First-principles data

## α-cristobalite SiO2(101) with 4.9 single silanols per nm², ordered monolayer of the aminosilane C16H21NSi (O-H* + R-SiMe2(NMe2) → O-SiMe2R* + HNMe2, R = biphenyl-4-yl), 2.45 molecules per nm², 2 per cell
optB88-vdW on rev-vdW-DF2 geometries results
remark: this kind of calculation missed its lab check; such changes were mostly too negative
change in work function on coating (the step in the vacuum level, with no band bending): -0.69 eV

## Ta_6/ML-WS2 (ML = monolayer), prior to any reaction with the substrate
GGA-PBEsol results
remark: the same calculation in r2SCAN+rVV10 missed its lab check; rests on an intact structure that is metastable against reacting with the surface; the flat form isn't level
energy of the heaped or upright form less the flat-lying form: -4.09 eV

## lone H adatom on free-standing phosphorene-like (puckered) monolayer GeSe
r²SCAN+rVV10 results
remark: not checked against measurements
formation energy when neutral (from H2 gas): 1.00 eV

## baddeleyite-type hafnium oxide, point defect N_i, charge 0, spin 1/2, about C1 symmetry, nucleus: Hf with 7 O at 2.09 to 2.29 Å and 1 N at 2.19 Å, 2.19 Å from the atom with the most spin
DD-PBE0 on HSE06 geometries results
net spin on the atom (in its Voronoi cell): -0.003 electrons

## the gas-phase abstraction MoOCl3 + CH3 → MoOCl2 + CH3Cl
CCSD(T)//ωB97X-D3(BJ) results
remark: the same calculation in ωB97M-V missed its lab check on transition metals' reaction enthalpies
reaction enthalpy at 298 K: -28.4 kJ/mol

## zinc-blende GeSi [F-43m], interstitial Cu, ordered model, charge +1, no free-carrier scattering, 1e20 defects/cm³
r²SCAN + T-matrix and Boltzmann transport results
remark: this method missed its lab check on dopants that give free carriers; the real, disordered material conducts heat much less well; rough, as an atom is too loosely held to be harmonic
reduction of the lattice thermal conductivity at 300 K: 62 %
added thermal resistivity at 300 K: 13 m K/kW

## gas-phase dissociative ionization e⁻ + Si(nPr)(OMe)3 → Si(OMe)3 + nPr⁺ (rearranged) + 2 e⁻
r²SCAN-D4//ωB97X-D3(BJ) results
remark: not checked against measurements
thermochemical threshold energy at 0 K: 10.87 eV

## a-In–Ga–Zn–O with cation ratio In:Ga:Zn = 5:1:3, In atom (with a share of the trapped electrons; neighbours O at 2.06, 2.17, 2.30 and 2.39 Å; nearest metal In at 2.92 Å; 1.68 Å from the defect) at an O vacancy (charge 0; the missing O was bonded to 3 In and 1 Zn; nearest metals In at 1.7 Å, In at 1.8 Å, In at 2.7 Å, Zn at 2.7 Å and In at 3.6 Å)
LAK ΔSCF on r²SCAN geometries results
remark: not checked against measurements; a learned potential made the glass
core-level In 3d binding-energy shift (relative to its element's mean in the defect-free film): 0.00 eV

## the reaction SiH4* + Cl* → SiH3* + HCl* on Si-terminated CoSi2(111)
harmonic transition-state theory on RPBE//rev-vdW-DF2 results
remark: an adsorbed state has a lower form, perhaps behind a barrier; only an estimate, as no saddle converged
log10 of the forward rate constant in s⁻¹ (200 °C, per site at unit coverages): 7.0
log10 of the forward rate constant in s⁻¹ (300 °C, per site at unit coverages): 7.9
log10 of the forward rate constant in s⁻¹ (400 °C, per site at unit coverages): 8.5

## gas-phase ion-pair formation e⁻ + RhMeF2 → RhMeF⁺ + F⁻ + e⁻
CCSD(T)//ωB97X-D3(BJ) results
remark: not checked against measurements
thermochemical threshold energy at 0 K: 9.68 eV

## ZrO2 [Pca21], interstitial Co
HSE results
remark: a lower state may be missing; this method missed its lab check on levels
zero phonon line (hole capture at charge +1): 2.88 eV
relaxation energy (hole capture at charge +1): 1.07 eV
mean phonon energy (hole capture at charge +1): 62 meV
lower bound on the Huang Rhys factor (hole capture at charge +1): 17.1
classical barrier to nonradiative capture (hole capture at charge +1): 0.76 eV
emission peak if radiative (hole capture at charge +1): 1.81 eV

## inward diffusion of F at the Al-terminated γ-TiAl(110) surface, indices of the four-atom cell, 1.5 F atoms/nm², from its most stable site up to 2.15 Å deep to that 2.15 to 5 Å deep
r²SCAN+rVV10 + harmonic transition-state theory on rescaled rev-vdW-DF2 geometries and vibrations results
remark: not checked against measurements; the slab may have a lower magnetic state
log10 of the rate constant in s⁻¹ (200 °C): 5.2
log10 of the rate constant in s⁻¹ (300 °C): 6.6
log10 of the rate constant in s⁻¹ (400 °C): 7.5

## neutral He atom interacting with a neutral Cl atom in vacuum, lowest-lying state found, central collision (b = 0), energy in the centre-of-mass frame
scalar-relativistic PBE0 results
remark: not checked against measurements
distance of closest approach (at 1 eV): 1.700 Å
distance of closest approach (at 3 eV): 1.395 Å
distance of closest approach (at 10 eV): 1.048 Å
distance of closest approach (at 30 eV): 0.760 Å
distance of closest approach (at 100 eV): 0.531 Å
distance of closest approach (at 300 eV): 0.3492 Å

## amorphous Al2O3 with 7.2 OH/nm², reaction O-[C4H12NSi]* + AlMe2(OiPr) → O-AlMe(OiPr)* + [C4H12NSi]Me (AlMe2(OiPr) = isopropoxodimethylaluminium) at a full inhibitor layer of bis(dimethylamino)dimethylsilane (bound by SiMe2(NMe2)2 + H* → SiC4H12N* + C2H7N; 1.8 per nm²), less one molecule per cell,, 10 Pa gas pressure, 1.11 nm² cell
transition-state theory on HSE06-D3(BJ)//r²SCAN+rVV10 results
remark: not checked against measurements; from a constrained structure, not a true saddle; one patch of a glass that a learned potential made; other bonds change too; the slab has a lower form; with estimated vibrations
log10 of the net rate per site in s⁻¹, ignoring competing reactions (150 °C): -7.6
log10 of the net rate per site in s⁻¹, ignoring competing reactions (250 °C): -3.7
log10 of the net rate per site in s⁻¹, ignoring competing reactions (350 °C): -1.0

## a-InGaZnO4 obtained at a quenching rate of 270 K ps⁻¹, Zn atom (bonded to 4 O at 1.91 to 2.08 Å), defect-free, melt-quenched sample 5
r²SCAN results
remark: such values missed their lab check; a learned potential made the glass
quadrupole coupling C_Q of ⁶⁷Zn: -17.5 MHz
field-gradient asymmetry η: 0.84

## HF + Ge(OH)3(NHGeH3) → GeH3(NH2) + GeF(OH)3 (in water), purely implicit solvation in pure water, undissociated molecules at 1 M
DLPNO-CCSD(T)/CBS//B3LYP-D4 plus ωB97M-V/SMD solvation results
remark: checked against only a few measurements; the continuum hydrates HF too weakly
Gibbs energy of reaction at 25 °C: -31.4 kJ/mol

## 4H-SiC:Ga (P63mc, [Ga] = 1.3×10²¹ cm⁻³, 2.78% of C sites), ordered neutral h-site dopants, 4 Si neighbors, undoped-host lattice (r2SCAN), site sym. 3m, w/o SOC
HSE06 on r²SCAN geometries results
remark: not checked against measurements
theoretical band gap of the undoped host: 3.137 eV

## Sc in place of Al paired with O in place of N at the 180° domain wall on (11-20) in wurtzite AlN, the armchair inversion boundary, charge +1, defect at (0.333, 0.667, 0) and (0.333, 0.667, -0.5) of the non-polar parent's cell, one defect per 107 Å² of wall, wall moving held flat
r²SCAN on r²SCAN+rVV10 geometries results
remark: not checked against measurements; uncorrected for its images' field, which can attract the wall
barrier for the wall to step through the defect (easier direction): 1.705 eV
barrier for the wall to step through the defect (harder direction): 1.856 eV
highest overall climb for the wall to pass the defect (easier direction): 2.178 eV
highest overall climb for the wall to pass the defect (harder direction): 2.411 eV

## Mo(110) under 3% of biaxial tension
r²SCAN+rVV10 results
d-band centre of top-layer Mo relative to the Fermi level: -0.19 eV

## amorphous In-Ga-Zn oxide (In:Ga:Zn = 1:1:2), O atom (bonded to 2 In and 2 Zn; 3.90 Å from the defect) at interstitial H (charge -1; as H on metal; nearest metals Ga at 1.6 Å, Zn at 1.9 Å, Zn at 2.3 Å, In at 3.0 Å and Zn at 3.2 Å)
LAK on r²SCAN geometries results
remark: such values missed their lab check; a learned potential made the glass; usually not the lowest form at this charge; includes a lasting rearrangement of the glass
quadrupole coupling C_Q of ¹⁷O: 2.81 MHz

## Mn substituting for one Ir atom at a depth of 3.8 Å in Ir(100)
BEEF-vdW on rescaled rev-vdW-DF2 geometries results
remark: the same calculation in rev-vdW-DF2 missed its lab check on pure metals; the real surface reconstructs, unlike this one
substitution energy (Mn taken from a free Mn atom, Ir returned to solid Ir): -3.84 eV

## ruthenium aluminide (RuAl) [Pm-3m], point defect Ni_Al
r²SCAN results
Bader charge of Ni: 0.06 e
magnetic moment of Ni: 0.0 μB
relaxation volume: -2.4 Å³
shortest Ni-Ru distance: 2.54 Å
shortest Ni-Al distance: 2.99 Å

## conversion of adsorbed CH3C(O)CHC(CH2)O and adsorbed oxygen into adsorbed CH2C(O)CHC(CH2)O and adsorbed OH on Ru(10-11)
harmonic transition-state theory on r²SCAN+rVV10//rev-vdW-DF2 results
remark: the same calculation in rev-vdW-DF2 missed its lab check on barriers
log10 of the forward rate constant in s⁻¹ (200 °C, per site at unit coverages): 3.5
log10 of the forward rate constant in s⁻¹ (300 °C, per site at unit coverages): 5.1
log10 of the forward rate constant in s⁻¹ (400 °C, per site at unit coverages): 6.3
log10 of the backward rate constant in s⁻¹ (300 °C, per site at unit coverages): 4.9

## the gas-phase dissociative electron attachment e⁻ + BrNO → NBr + O⁻
r²SCAN-D4//ωB97X-D3(BJ) results
remark: not checked against measurements
thermochemical threshold energy at 0 K: 4.07 eV